Simulation summary

At the r2SCAN+U level, trigonal FeRhSbO6 (space group P-31c) shows a Vzz(Fe) of -1.10 ×10²¹ V/m², an EFG asymmetry parameter η at the Fe site of 0.00, a Vzz(Rh) of 9.67 ×10²¹ V/m², an EFG asymmetry parameter η at the Rh site of 0.00, a Vzz(Sb) of 5.19 ×10²¹ V/m² and an EFG asymmetry parameter η at the Sb site of 0.00.
According to r²SCAN, MgIn14Sn (space group Amm2) has an average volume of magnesium atoms by Bader partitioning of 9.1 Å^3, an average volume of indium atoms by Bader partitioning of 26.8 Å^3 and an average volume of tin atoms by Bader partitioning of 31.3 Å^3.
At the r²SCAN level, tetragonal Ce2Rh2Tl (space group P4/mbm) shows a density of states at the Fermi level of 1.24 per eV per atom.
According to r²SCAN, monoclinic Y4CuBi (space group P21/m) has a Vzz(Cu) of 4.90 ×10²¹ V/m², an EFG asymmetry parameter η at the Cu site of 0.54, a size of the Cu NMR quadrupolar coupling CQ of 26.1 MHz, a highest pure quadrupole resonance frequency of copper of 13.6 MHz, a Vzz(Bi) of -22.2 ×10²¹ V/m² and an EFG asymmetry parameter η at the Bi site of 0.25.
At the r2SCAN+rVV10 level, tetragonal K2MgGeSe4 (space group I-42m) shows a me* of 0.59 mₑ.
At the r²SCAN level, Pb2YSbO6 (space group C2/m) shows a bandgap (r2SCAN, SOC not included) of 2.74 eV.
According to r²SCAN, monoclinic Ag4CdSi2S7 (space group Cc) has an average partial charge on silver by Bader partitioning of 0.45 e, an average partial charge on cadmium by Bader partitioning of 0.97 e, an average partial charge on silicon by Bader partitioning of 2.66 e and an average partial charge on sulfur by Bader partitioning of -1.16 e.
According to r2SCAN+U, monoclinic KFeInF6 (space group C2/c) has an energy offset ΔE to the next same-spin valence band of 0.00 eV and a magnitude of the VBM offset between spin channels of 1.93 eV.
At the r2SCAN+rVV10 level, orthorhombic Y7IrSe5 (space group Cmc21) shows an on-site magnetic moment m_Ir of 0.03 Bohr magnetons.
At the r²SCAN level, hexagonal Hf2Co3Ga (space group P63/mmc) shows a Vzz(Hf) of -1.31 ×10²¹ V/m², an EFG asymmetry parameter η at the Hf site of 0.00, a size of the Hf NMR quadrupolar coupling CQ of 106 MHz, a highest pure quadrupole resonance frequency of hafnium of 22.8 MHz, a Vzz(Co) of -3.14 ×10²¹ V/m² and an EFG asymmetry parameter η at the Co site of 0.81.
According to r²SCAN, ErNiGe2 (space group Cmcm) has a R at λ = 450 nm of 48 %, a R at λ = 550 nm of 47 %, a R at λ = 633 nm of 49 % and a R at λ = 650 nm of 50 %.
At the r2SCAN+U level, trigonal Tl2CrF6 (space group P-3m1) shows a shortest Cr–F distance of 1.83 Å and a shortest Tl–F distance of 2.96 Å.